crystal & symmetry & functional & result \\
\hline
CoFeGe2O6 & C2/c, no. 15 & r2SCAN+U & electric field gradient V_zz at Ge -10.1 ×10²¹ V/m²; electric field gradient asymmetry η at the germanium nucleus 0.44; size of the Ge NMR quadrupolar coupling C_Q 47.8 MHz; frequency of the uppermost Ge NQR line 7.83 MHz \\
Hf-Zr-Co compound HfZr8Co2 & P-1, no. 2 & r²SCAN & electric field gradient V_zz at Hf -14.4 ×10²¹ V/m²; electric field gradient asymmetry η at the hafnium nucleus 0.77; size of the Hf NMR quadrupolar coupling C_Q 1172 MHz; frequency of the uppermost Hf NQR line 235 MHz; electric field gradient V_zz at Co -4.71 ×10²¹ V/m²; electric field gradient asymmetry η at the cobalt nucleus 0.99 \\
Ca2YSbO6 & R-3 & r²SCAN & electric field gradient V_zz at Ca 4.01 ×10²¹ V/m²; electric field gradient asymmetry η at the calcium nucleus 0.00; size of the Ca NMR quadrupolar coupling C_Q 3.95 MHz; frequency of the uppermost Ca NQR line 0.847 MHz; electric field gradient V_zz at Y 5.71 ×10²¹ V/m²; electric field gradient asymmetry η at the yttrium nucleus 0.00 \\
downeyite (selenium dioxide) & - & r2SCAN+rVV10 & electric field gradient V_zz at Se -39.4 ×10²¹ V/m²; electric field gradient asymmetry η at the selenium nucleus 0.23 \\
Ti-Mn-Be compound Ti4MnBe3 & P4/mmm, no. 123 & r²SCAN & electric field gradient V_zz at Mn 2.82 ×10²¹ V/m²; electric field gradient asymmetry η at the manganese nucleus 0.00; size of the Mn NMR quadrupolar coupling C_Q 22.5 MHz; frequency of the uppermost Mn NQR line 6.76 MHz \\
Na-Au-Ga compound NaAu4Ga2 & P21/c, no. 14 & r²SCAN & electric field gradient V_zz at Na -0.31 ×10²¹ V/m²; electric field gradient asymmetry η at the sodium nucleus 0.56; size of the Na NMR quadrupolar coupling C_Q 0.792 MHz; frequency of the uppermost Na NQR line 0.416 MHz \\
lanthanum bismuth nitride La3BiN & Pm-3m, no. 221 & r2SCAN+rVV10 & electric field gradient V_zz at La -31.2 ×10²¹ V/m²; electric field gradient asymmetry η at the lanthanum nucleus 0.00; size of the La NMR quadrupolar coupling C_Q 155 MHz; frequency of the uppermost La NQR line 33.3 MHz; electric field gradient V_zz at Bi 0.00 ×10²¹ V/m²; electric field gradient V_zz at N 0.00 ×10²¹ V/m² \\
cesium zinc molybdenum fluoride CsZnMoF6 & Imma, no. 74 & r2SCAN+U & electric field gradient V_zz at Cs 0.118 ×10²¹ V/m²; electric field gradient asymmetry η at the cesium nucleus 0.86; size of the Cs NMR quadrupolar coupling C_Q 0.0098 MHz; frequency of the uppermost Cs NQR line 0.0019 MHz; electric field gradient V_zz at Zn -4.01 ×10²¹ V/m²; electric field gradient asymmetry η at the zinc nucleus 0.10 \\
Ru-Ir-Cu compound RuIrCu & P4/nmm, no. 129 & r²SCAN & electric field gradient V_zz at Ru -2.28 ×10²¹ V/m²; electric field gradient asymmetry η at the ruthenium nucleus 0.00; size of the Ru NMR quadrupolar coupling C_Q 25.3 MHz; frequency of the uppermost Ru NQR line 7.60 MHz; electric field gradient V_zz at Cu 0.81 ×10²¹ V/m²; electric field gradient asymmetry η at the copper nucleus 0.00 \\
C14H10BrN3O3S & P-1, no. 2 & r2SCAN+rVV10 & electric field gradient V_zz at S 20.0 ×10²¹ V/m²; electric field gradient asymmetry η at the sulfur nucleus 0.84; size of the S NMR quadrupolar coupling C_Q 33.6 MHz; frequency of the uppermost S NQR line 18.7 MHz; electric field gradient V_zz at Br 73.3 ×10²¹ V/m²; electric field gradient asymmetry η at the bromine nucleus 0.08 \\
calcium cerium copper sulfide CaCeCuS4 & P21/m, no. 11 & r²SCAN & electric field gradient V_zz at Ca 0.83 ×10²¹ V/m²; electric field gradient asymmetry η at the calcium nucleus 0.57; size of the Ca NMR quadrupolar coupling C_Q 0.819 MHz; frequency of the uppermost Ca NQR line 0.170 MHz; electric field gradient V_zz at Cu -4.25 ×10²¹ V/m²; electric field gradient asymmetry η at the copper nucleus 0.88 \\
lanthanum platinum copper germanide La2PtCu4Ge3 & P-4m2, no. 115 & r²SCAN & electric field gradient V_zz at La -1.81 ×10²¹ V/m²; electric field gradient asymmetry η at the lanthanum nucleus 0.95; size of the La NMR quadrupolar coupling C_Q 9.01 MHz; frequency of the uppermost La NQR line 1.74 MHz \\